MEAM (force field) gives Cr3Fe5 [Cmmm, #65] (biaxially strained by +2% in the (001) plane) a volume of 11.9 Å3/atom. DFT-PBEsol predicts that vanadium(III) fluoride [Pm-3m, #221] has a magnetization M of 0.50 Bohr magnetons per atom.